Computed values

With r²SCAN, we obtain for RbNaCd2P2 [P4mm] (remark: doubtful) a static εr of 18.1.
With LDA, we obtain for ZnCd3SeTe3 [Pmm2, no. 25] a ΔEf of -0.40 eV/atom.